a Zn adatom on Ru(0001) was studied in r2SCAN+rVV10 (remark: the program warned about an electronic state), where its nearest-neighbor Ru distance at the lowest-energy site equals 2.54 Å, its Δz from the clean surface's topmost atom, at the most stable binding site equals 1.96 Å, its QTAIM (Bader) charge at the minimum-energy site equals 0.22 e, its magnitude of the Hirshfeld atomic spin population N↑ − N↓ of the adatom at the minimum-energy site equals 0.00 Bohr magnetons and its ΔE_hcp-fcc equals -0.015 eV.